Computed values

hydroxylated α-cristobalite SiO2(101) with 4.9 single silanols per nm², reaction O-Hf(NEtMe)3* + Me2NNH2 → O-Hf(NEtMe)2(NHNMe2)* + HNEtMe (co-reactant's ligand exchange; following O-H* + Hf(NEtMe)4 → O-Hf(NEtMe)3* + HNEtMe; the grafted Hf is bonded to one O and one OH of the surface), cell cross-section 1.63 nm² parallel to the surface / ωB97M-V//r2SCAN+rVV10 (remark: r2SCAN+rVV10 missed its lab check on barriers; a higher saddle may lie on the way; a lower path may exist) / activation barrier (from the adsorbed state) 1.17 eV / transition-state energy (relative to the separated reactants) 0.16 eV / reverse barrier (from the adsorbed products) 0.64 eV
Si(100)-(2×1), with one F on each dimer atom, etch step (*Si)2(*SiF)Si• + HCl(g) → (*Si)2(*SiF)SiCl + H(g) (the dangling bond taking Cl from HCl), 1.18 nm² cell / r2SCAN+rVV10 (remark: this method missed its lab check on barriers; semilocal DFT tends to lower or remove radicals' barriers) / activation barrier (from the adsorbed state) 0.89 eV / transition-state energy (relative to the separated reactants) 0.59 eV / reverse barrier (from the adsorbed products) 0.21 eV / overall barrier (largest rise from any state to a later one, desorption included) 0.89 eV
Cl-covered Si(001)-(2×1) with rebonded SB step edges, apart from the reacting sites, reaction H* + H* → H2(g) (recombinative desorption) at two neighbouring rebonded atoms at a step's foot (Ge-H and Ge-H), cell cross-section 4.73 nm² parallel to the surface / RPBE//r2SCAN+rVV10 (remark: r2SCAN+rVV10 missed its lab check on barriers; a state with two lone dangling bonds may have a lower, spin-polarized form) / activation barrier 1.37 eV / reverse barrier (from the adsorbed products) -0.01 eV / overall barrier (largest rise from any state to a later one, desorption included) 1.38 eV
amorphous Si3N4, surface groups: 4.3 NH2/nm² + 4.3 NH/nm², reaction NH2* + Si(nBu)(OH)3 → C4H11O3Si* + NH3 (Si(nBu)(OH)3 = butyltrihydroxysilane), cell footprint 1.16 nm² / ωB97M-V//r2SCAN+rVV10 (remark: r2SCAN+rVV10 missed its lab check on barriers; its edge-sharing tetrahedra may be unusually reactive; one patch of a glass that a learned potential made; the slab has a lower form) / activation barrier (from the adsorbed state) 1.11 eV / transition-state energy (relative to the separated reactants) -0.31 eV